First-principles data

CF$_{3}$⁻ formation from In(CF$_{3}$)$_{3}$ by gas-phase DEA with loss of neutral In(CF$_{3}$)$_{2}$ | PBE0-D3(BJ)//ωB97X-D3(BJ) (remark: not checked against measurements) | thermodynamic threshold energy at 0 K: 0.78 eV
*MoO$_{2}$Br → *MoOBr + *O over Mo(110) | rev-vdW-DF2 (remark: the saddle has no imaginary mode on a rigid slab; the saddle is mainly another motion than the bond's breaking) | d$_{TS}$(Mo-O), breaking bond: 2.27 Å | total net Bader charge of the adsorbed species in the TS geometry: -1.98 e | ZPVE correction to the forward barrier height: 0.00 eV
LiNi2Sn (Fm-3m) | DFT (PBEsol) (remark: not checked against measurements; the lattice has imaginary phonons at 295 K in one or more functionals) | ballistic conductance per unit area across the (001) plane: 1.02 ×10¹⁵ S/m² | ballistic conductance per unit area across the (110) plane: 1.04 ×10¹⁵ S/m² | ballistic conductance per unit area across the (111) plane: 1.06 ×10¹⁵ S/m² | orientation-averaged ballistic conductance per unit area: 1.04 ×10¹⁵ S/m²
interstitial F at the Σ5 (210)[001] symmetric tilt grain boundary in CsCl-type NiAl, 1.36 solute atoms per nm² | PBEsol + Landauer transport (remark: the same calculation in r2SCAN missed its lab check on pure metals' clean boundaries; may not be converged) | impurity-induced excess boundary resistance (resistance × area): 0.133 fΩ m² | resistance-area product: 0.916 fΩ m² | 1 − T̄ (T̄ = mean electron transmission probability): 48.4 % | conductance per area from the Landauer formula: 0.5280 ×10¹⁵ S/m²
GaInO$_{4}$Zn (No. 10), Si$_\text{Ga}$-V$_\text{O}$ pair, with an ordered cation distribution, O site with local environment 2 Ga + 2 Zn, mean neighbour distance 1.99 Å, net spin moment 1 μB when the charge is +2 and 0 μB when it is +1, in a metastable geometry when it is +2 | HISS (remark: one charge is never the lowest (negative U); the pair isn't bound at some charges; such values missed their lab check) | relaxation energy in charge state +2, from the equilibrium geometry of charge state +1: 1.48 eV | Huang–Rhys S of the final charge state +2 after a vertical transition at the geometry of charge state +1: 70 | ħΩ (charge +2, +2/+1 configuration coordinate): 18 meV | relaxation energy in charge state +1, from the equilibrium geometry of charge state +2: 1.34 eV | Huang–Rhys S of the final charge state +1 after a vertical transition at the geometry of charge state +2: 55 | ħΩ (charge +1, +2/+1 configuration coordinate): 21 meV
gaseous Zr(NMe2)3, name: tris(dimethylamido)zirconium | ωB97M-V without VV10//ωB97X-D3(BJ) (remark: not checked against measurements) | static isotropic electronic polarizability α$_{iso}$: 24.8 Å^3
reaction Ti(CH3)2Cp2* → Ti(CH2)(CH3)Cp2* + H* on Al-terminated Al3Ti(110) | harmonic transition-state theory on rev-vdW-DF2 (remark: this method missed its lab check on barriers; it probably has a faster way to split) | log10 of the forward rate coefficient in s⁻¹ at 200 °C: 1.9 | log10 of the forward rate coefficient in s⁻¹ at 300 °C: 3.7 | log10 of the forward rate coefficient in s⁻¹ at 400 °C: 5.1 | log10 of the backward rate constant in site⁻¹ s⁻¹ at 300 °C and unit coverages: 1.8 | log10 of the reaction probability per gas-surface collision at 300 °C: -8.4
AlH$_{2}$I(ads) → AlHI(ads) + H(ads) on Al-terminated Al$_{3}$Ta(110) | rev-vdW-DF2 (remark: this method missed its lab check; the top lies below the separated reactants or products) | energy barrier for the surface reaction from the adsorbed initial state: 0.53 eV | E$_{TS}$ − E(gas-phase reactant): -1.75 eV
TiN(001)/a-HfO$_{2}$/TiN(001) MIM structure with 5.2 added oxygen atoms per nm², N atom (bonded to 6 Ti at 2.10 to 2.12 Å; 4.3 Å into the electrode from the electrode's outer plane) in a stack | PBEsol ΔSCF on r2SCAN geometries (remark: atoms' shifts narrowly missed their lab check; one small model of the interface; the stack has a lower, rebuilt form) | N 1s CEBE (zero at E$_{F}$, scale calibrated to one measured line): 397.49 eV | N 1s chemical shift from the mean binding energy in the electrode interior: -0.01 eV | nitrogen 1s binding energy shift excluding final-state screening, measured from the average line inside the electrode: -0.01 eV | final-state contribution to the N 1s core-level shift relative to the mean line inside the electrode: 0.00 eV
polar Pca2₁ phase of Hf$_{0.5}$Zr$_{0.5}$O$_{2}$ with 3.12 cat.% Be and compensating vacancies on 1.56% of O sites, film orientation (111), +2% biaxial strain, Zr$_{16}$Hf$_{15}$BeO$_{63}$ simulation cell, one quasi-random structure | r2SCAN+rVV10 (remark: not checked against measurements) | mean static relative permittivity at constant strain: 25.8 | ε$_{zz}$^S (static, z along the film normal): 26.2 | direction-averaged optical permittivity: 4.80 | ε$_{aa}$(0) at fixed strain, a being the long axis: 20.9 | ε$_{22}$^S (static): 28.0 | static k value along the polar c axis at fixed strain: 28.4
substitutional N on the O site in amorphous Ga-Zn-O (Ga:Zn = 2:1), at the position of a host O atom formerly bound to Ga (1.84 Å), Ga (1.86 Å) and Ga (1.89 Å) | HSE06 (relaxed in HSE06) (remark: a learned potential made the glass; not checked against measurements, and a related check on crystals missed; one site in one model) | defect correlation energy U_eff: 0.36 eV
β-Si3N4(0001) with 6.0 F and 6.0 NH per nm², band of the bend of NH bonded to two Si (mixed with the antisymmetric Si-N stretch of NH bonded to two Si; 9 modes per cell), computational cell 1.5 nm² in area | r2SCAN+rVV10 (remark: not checked against measurements) | IR intensity per cell with the field normal to the surface: 180 km/mol
gas-phase dissociation WMe5⁻ → WMe4⁻ + CH3 | ωB97M-V//ωB97X-D3(BJ) (remark: not checked against measurements) | dissociation energy D_0: 2.58 eV
the gas-phase dissociative ionization e⁻ + FeCpEt(CO) → FeCpEt + CO⁺ + 2 e⁻ | PBE0-D3(BJ)//ωB97X-D3(BJ) (remark: not checked against measurements; a ground state's spin is unsure) | thermodynamic threshold energy at 0 K: 14.70 eV
α-quartz SiO2 (P3221), Al on Si's site next to F on O's site, charge +1, spin 1/2, about C1 symmetry | HSE06 hybrid DFT (remark: HSE06, which gave the structure, may spread the hole too far) | integrated spin density summed over all Al sites: -0.01 electrons | integrated spin density summed over all F sites: 0.00 electrons | integrated spin density summed over all O sites: 1.03 electrons | integrated spin density summed over all Si sites: -0.02 electrons
MgF2(110), reaction Mg* + F* + HCl(g) → MgCl* + HF(g) at a top Mg atom (originally bonded to 5 F), 1.58 nm² cell | HSE06-D3(BJ)//r2SCAN+rVV10 (remark: not checked against measurements; a state may be metastable) | ΔE of ligand uptake: 0.72 eV
perovskite-phase CaTiO$_{3}$, (001) film at -1% biaxial strain, space group Pm, pseudocubic axes a ≤ b, single domain at 0 K and fixed strain | DFT (PBEsol) (remark: the same calculation in r2SCAN+rVV10 missed its lab check; functionals disagree over twofold along one direction; functionals disagree on whether it's polar; the cell is polar, so this may be a frozen ferroelectric's response; r2SCAN+rVV10 overestimates undoped CaTiO3's permittivity) | minimum eigenvalue of the total (electronic + ionic) dielectric tensor: 131 | intermediate principal static relative permittivity: 137 | static relative permittivity ε$_{r}$ (maximum principal value): 139
gas-phase dissociation ZrCp2Me → ZrCpMe + Cp | PBE0-D3(BJ)//ωB97X-D3(BJ) (remark: not checked against measurements) | BDE at 0 K: 4.59 eV
CoAl (Pm-3m), randomly placed Co vacancies, 11.8 per 100 lattice sites, or 24% of the Co sites | DFT (PBEsol) | RMS atomic displacement from lattice sites: 0.07 Å | largest principal strain against the perfect crystal at equal volume (in any cell, uncertain by up to 2 points): 0.4 %
clean silicon (001) surface with a 2×1 reconstruction, reaction SiH3Cl(g) → SiH2Cl* + H* (dissociative adsorption) at the two atoms of one dimer (bare Si and bare Si), slab model with a 2.36 nm² lateral cell | transition-state theory on rev-vdW-DF2//r2SCAN+rVV10 (remark: r2SCAN+rVV10 missed its lab check on barriers) | base-10 logarithm of the per-site rate (s⁻¹, per free site) of barrier crossing from the gas at 1 Torr and 400 °C: 3.1 | base-10 logarithm of the per-site rate (s⁻¹, per free site) of barrier crossing from the gas at 1 Torr and 600 °C: 2.8 | base-10 logarithm of the per-site rate (s⁻¹, per free site) of barrier crossing from the gas at 1 Torr and 800 °C: 2.7 | base-10 logarithm of the per-site rate (s⁻¹, per free site) of barrier crossing from the gas at 1 Torr and 1000 °C: 2.6 | log10[k(400 °C)/s⁻¹], starting from the adsorbed state: 11.1 | log10[k(600 °C)/s⁻¹], starting from the adsorbed state: 11.3
gaseous GaCl(NH2), name: amidochlorogallium | ωB97M-V without VV10//ωB97X-D3(BJ) | dipole moment: 2.60 D
2H-S$_{2}$W, Co$_\text{W}$ defect | HSE06 hybrid DFT (remark: less sure for a partly filled d or f shell; this method missed its lab check) | (0/−1) thermodynamic transition level above the valence band edge: 0.50 eV | (0/−1) thermodynamic transition level below the conduction band edge: 1.09 eV | (−1/−2) thermodynamic transition level above the valence band edge: 1.03 eV | (−1/−2) thermodynamic transition level below the conduction band edge: 0.56 eV
F-covered Al(111) at a coverage of 29.0 F atoms/nm², starting from the clean surface, removal of one surface atom as AlF(g), periodic surface cell, 0.83 nm² in area | rev-vdW-DF2//r2SCAN+rVV10 (remark: not checked against measurements; a rebuilt layer, which a real surface needn't reach; an upper bound) | removal energy at the easiest site found, with any ligands taken from the surface: 4.17 eV
C-for-N substitution at the (10-10) 180° domain wall of wurtzite-structure AlN, zigzag polarity inversion boundary (IDB*), +2% biaxial strain normal to [0001], defect charge -1 e, one defect for every 93 Å² of boundary, boundary forced to advance as a plane | r2SCAN+rVV10 (remark: not checked against measurements; uncorrected for its images' field, which can attract the wall) | migration barrier for the domain-wall step through the defect, easier direction: 2.387 eV | energy barrier for the domain wall to step through the defect in the harder direction: 2.425 eV | overall DW propagation barrier across the defect site (easier direction): 2.576 eV | maximum cumulative energy rise as the domain wall passes the defect, harder direction: 2.600 eV